Computed values

1. α-cristobalite SiO2(101) with 4.9 single silanols per nm², etch step (*NH)(*O)2SiF + H2O(g) → (*O)2SiF(OH)···*NH2 (H2O adding across the Si-N back bond; NH in place of one of the site's O neighbours), 1.63 nm² cell: HSE06-D3(BJ)//r2SCAN+rVV10 (remark: not checked against measurements) reactant adsorption energy before reaction (negative means binding) -0.65 eV, reaction energy from the separated reactants to the product -0.12 eV